Computed values

According to hybrid DFT (HSE06), a Cu substitutional on Zn (Cu_Zn) (site 1 of 3) in ordered Cd₀.₆₂₅Zn₀.₃₇₅Se₀.₇₅Te₀.₂₅ (space group R3m, #160) (on 1 of 9 sublattice sites) (remark: doubtful: it includes the strain energy of another functional's geometry) has a substitutional energy of 1.52 eV.
At the DFT (PBEsol) level, I substituting for Se (next to 3 Cd and 1 Zn) in Cd3Zn5S5Se3 (space group Pm) (1 in 6) shows a substitutional energy of 1.47 eV.
At the DFT (r2SCAN) level, a La substitutional on Y (La_Y) in Ag5 Mg1 Y2 (space group I4/mmm, #139) (on 1 of 8 sublattice sites) shows a substitutional energy of 0.35 eV.
According to PET-OMat-S (machine-learned potential), Bi substituting for Co in Fe2CoGe (space group F-43m) (1 in 8) has a substitutional energy of 4.79 eV.
According to PET-OMAD-S (machine-learned potential), a Ca substitutional on Sr (Ca_Sr) in ordered Sr₂Sb₀.₅As₀.₅ (space group P4/mmm, #123) (on 1 of 16 sublattice sites) has a substitutional energy of 0.02 eV.
According to AM05, In substituting for Ga (site 1 of 2) in Mg2Ga (space group P31c) (1 in 18) (remark: doubtful: it includes the strain energy of another functional's geometry) has a substitutional energy of 0.33 eV.
According to DFT (LDA), a Pb substitutional on Al (Pb_Al) (12-fold site) in Al3 Co3 Ti2 (space group P4mm, #99) (on 1 of 12 sublattice sites) (remark: doubtful: it includes the strain energy of another functional's geometry) has a substitutional energy of 1.67 eV.
At the r2SCAN+rVV10 level, a Zn substitutional on Ag (Zn_Ag) in Ag1 F1 Ra1 S1 (space group P4/nmm, #129) (on 1 of 8 sublattice sites) shows a substitutional energy of 0.69 eV.
According to r2SCAN+rVV10, Nb substituting for Al in gamma′-Ni3Al (space group Pm-3m) (1 in 8) has a substitutional energy of 0.32 eV.
At the DFT (PBEsol) level, a H substitutional on O (H_O) (site 1 of 6) in Nb1 O5 Ta1 (space group C2, #5) (on 1 of 20 sublattice sites) shows a substitutional energy of 4.82 eV.
At the hybrid DFT (HSE06) level, a Br substitutional on B (Br_B) in hexagonal vanadium diboride (on 1 of 16 sublattice sites) shows a substitutional energy of 10.60 eV.
At the DFT (LDA) level, a Te substitutional on P (Te_P) in In3 N1 P2 (space group I4̄m2, #119) (on 1 of 10 sublattice sites) (remark: doubtful: it includes the strain energy of another functional's geometry) shows a substitutional energy of 0.49 eV.
At the DFT (r2SCAN) level, Cd substituting for V in MgVO3 (space group Cmcm) (1 in 8) shows a substitutional energy of 5.14 eV.
According to hybrid DFT (HSE06), a Mn substitutional on W (Mn_W) in hP12-tungsten diboride (on 1 of 16 sublattice sites) has a substitutional energy of 2.37 eV.
According to PET-MAD-S 1.6 (machine-learned potential), Se substituting for Te (site 2 of 2) in ScTe (space group P63/mmc) (1 in 16) has a substitutional energy of -0.74 eV.
At the rev-vdW-DF2 level, Ag substituting for In in Ta3In (space group Pm-3n) (1 in 8) (remark: doubtful: it includes the strain energy of another functional's geometry) shows a substitutional energy of 0.57 eV.